Computed values

PET-MAD-S 1.6 (machine-learned potential) run on ScInAl2N4 (space group Pm) (remark: without LO-TO splitting) finished: ω_max(Γ) = 725 1/cm